BaSrZr2O6 in P4/mmm
functional: LDA
remark: doubtful: it includes the strain energy of another functional's geometry
heat of formation: -3.7 eV atom⁻¹

MnFePtNi9 in P3m1
functional: PET-OMat-S (machine-learned potential)
heat of formation: -0.1 eV atom⁻¹

Fe2Co3Cu3 in P-4m2
functional: revTPSS
remark: doubtful: it includes the strain energy of another functional's geometry
heat of formation: 0.1 eV atom⁻¹

ScInAl2O6 in R3
functional: PBEsol
heat of formation: -2.8 eV atom⁻¹